Calculated properties

## CuSr<sub>2</sub>O<sub>2</sub>ClI (space group I4mm, No. 107), neutral O-site vacancy, 35-atom cell, from the pure elements
MACE-MPA-0 (machine-learned potential) results
energy of formation: 2.78 eV

## TiAgIn (space group C2/m), (100) surface, 7.1 Å film
GGA-PBEsol results
E<sub>surf</sub>: 1.32 J/m^2

## TiHf<sub>2</sub>SiGe (space group Pmc2<sub>1</sub>, No. 26)
r²SCAN results
density of states N(E) averaged over approximately E<sub>F</sub> ± 0.4 eV: 0.711 states/eV per atom
Hill shear modulus: 103.5 GPa
isotropic Young's modulus in the Voigt–Reuss–Hill (VRH) scheme: 252.4 GPa
E<sub>mix</sub> (ref. Hf<sub>2</sub>TiSi<sub>2</sub> and Hf<sub>2</sub>TiGe<sub>2</sub>, both P4/mbm): 1.160 meV/atom
Hill-averaged Poisson ratio: 0.219
speed of sound (longitudinal, polycrystalline): 5.476 km s⁻¹

## In<sub>6</sub>Y<sub>2</sub>La (space group P6/mmm, No. 191)
r²SCAN results
ΔH<sub>f</sub>: -0.58 eV/atom

## InAl<sub>3</sub>Ga<sub>2</sub>N<sub>6</sub> (space group P1, No. 1)
GGA-PBEsol results
calculated energy gap: 2.14 eV

## Ga<sub>4</sub>As<sub>3</sub>Bi (space group P-43m, No. 215), Ge substituting for As, 1 in 12
HSE results
calculated HOMO-LUMO energy gap ΔE<sub>HL</sub>: 0.000 eV

## FeAlV<sub>6</sub>N<sub>2</sub> (space group Amm2, No. 38)
r²SCAN results
volume per atom: 11.4 Å³/atom

## Ni<sub>4</sub>Pt<sub>4</sub>Mn (space group I4/mmm, No. 139)
HSE results
remark: doubtful: it includes the strain energy of another functional's geometry
ΔH<sub>f</sub>: -0.35 eV/atom

## CuRuY (space group C2/m, No. 12), Ca substituting for Y, 1 in 12
r²SCAN results
ΔE<sub>sub</sub>: 0.66 eV

## Al<sub>2</sub>ScN<sub>3</sub> (space group I-4m2, No. 119), Sn substituting for Al, 1 in 10
GGA-PBEsol results
remark: doubtful
total magnetic moment per cell: 0.220 Bohr magnetons
maximum atom-resolved spin moment: 0.011 Bohr magnetons

## Mo<sub>3</sub>Nb<sub>2</sub>Ti (010) surface (space group Cmm2, No. 35), 4.5 Å film
r²SCAN results
E<sub>surf</sub>: 2.53 J/m^2

## AlRu<sub>4</sub>TaTi<sub>2</sub> (space group R3m, No. 160), neutral Ta-site vacancy, 32-atom cell, from the pure elements
r²SCAN results
energy of formation: 4.87 eV

## SrPdSb (space group P-6m2), (11-20) surface, 11.3 Å film
GGA-PBEsol results
work function: 3.92 eV

## Cu4GaP10 (space group R3m), neutral Cu interstitial, 30-atom cell
HSE results
density of states N(E) averaged over approximately E<sub>F</sub> ± 0.4 eV: 0.202 states/eV per atom

## CaCu6Sb4 (space group P3), neutral Sb interstitial, 33-atom cell, from the pure elements
HSE results
remark: doubtful: it includes the strain energy of another functional's geometry
energy of formation: 2.59 eV

## zirconium monogermanide (110) surface (space group Pnma, No. 62), 6.8 Å film
HSE results
calculated energy gap: 0.00 eV
measured: bulk ZrGe (Pnma): band gap 0 eV (metallic, no gap)

## Ir<sub>2</sub>Hf<sub>2</sub>Ca (space group Fmmm, No. 69)
HSE results
density of states N(E) averaged over approximately E<sub>F</sub> ± 0.4 eV: 0.482 states/eV per atom

## In<sub>2</sub>RbCsO<sub>2</sub> (space group Cm, No. 8)
GGA-PBEsol results
electron effective mass: 0.41 mₑ

## AlIr<sub>2</sub>Ta<sub>2</sub>Sb (space group I-42d, No. 122)
HSE results
remark: doubtful
electron effective mass: 0.30 mₑ

## LaPtNi3Pd (space group Imma)
r²SCAN results
density: 10.82 g/cm^3
nearest-neighbor distance averaged over all atoms: 2.591 Å
cell parameter a: 8.104 Å
b-axis length: 9.104 Å
cell parameter along the c axis: 5.129 Å
average distance from Pd to its 8 nearest neighbors: 2.563 Å

## SnInAu (110) surface (space group F-43m, No. 216), 11.7 Å film
LDA results
work function: 4.42 eV

## Ag2In5Sn (space group Cm), (010) surface, 6.4 Å film
optB88-vdW results
remark: doubtful
density of states N(E) averaged over approximately E<sub>F</sub> ± 0.2 eV: 0.351 states/eV per atom

## BiTi<sub>3</sub> (101) surface (space group I4/mcm, No. 140), 11.8 Å film
HSE results
calculated energy gap: 0.00 eV
measured: bulk BiTi3 (phase not stated): band gap 0 eV (a metal, no gap)

## AlGaMgSe<sub>2</sub>Te<sub>2</sub> (space group P1, No. 1), Br substituting for Se (site 1 of 2), 1 in 10
GGA-PBEsol results
calculated width of the largest electronic gap close to E<sub>F</sub>: 1.241 eV
calculated HOMO-LUMO energy gap ΔE<sub>HL</sub>: 0.076 eV

## Ga<sub>2</sub>Co<sub>2</sub>Ge (10-10) surface (space group P-3m1, No. 164), 3.4 Å film
GGA-PBEsol results
density of states N(E) averaged over approximately E<sub>F</sub> ± 0.2 eV: 0.836 states/eV per atom

## La2Ag3CuAl4 (space group P-4m2), Ga substituting for Al (site 2 of 3), 12.5% Ga
HSE12s results
density of states N(E) averaged over approximately E<sub>F</sub> ± 0.4 eV: 0.508 states/eV per atom

## Ga<sub>2</sub>AlCd<sub>3</sub>As<sub>3</sub>Se<sub>3</sub> (space group Cm, No. 8)
HSE results
calculated energy gap: 1.36 eV

## ordered GeS<sub>0.5</sub>Te<sub>0.5</sub> (110) surface (space group P2<sub>1</sub>/m, No. 11), 6.6 Å film
HSE results
calculated energy gap: 1.69 eV

## Al<sub>2</sub>MgBa<sub>2</sub>As<sub>4</sub> (010) surface (space group C2/m, No. 12), 8.1 Å film
SCAN+rVV10 results
remark: doubtful: it includes the strain energy of another functional's geometry
E<sub>surf</sub>: 0.95 J/m^2

## TaBiBa<sub>2</sub>O<sub>6</sub> (space group R-3, No. 148), La substituting for Ba, 1 in 8
GGA-PBEsol results
total magnetic moment per cell: 1 Bohr magnetons
maximum atom-resolved spin moment: 0.144 Bohr magnetons

## Ti4CrAlC2 (space group P-6m2), (11-20) surface, 4.5 Å film
GGA-PBEsol results
density of states N(E) averaged over approximately E<sub>F</sub> ± 0.2 eV: 0.873 states/eV per atom
maximum atom-resolved spin moment: 0.000 Bohr magnetons

## Sc<sub>3</sub>C<sub>2</sub>Sb (space group P6<sub>3</sub>/mmc, No. 194), neutral Sc on the Sb site, 36-atom cell, from the pure elements
r2SCAN+SOC results
remark: doubtful: it includes the strain energy of another functional's geometry
energy of formation: 0.96 eV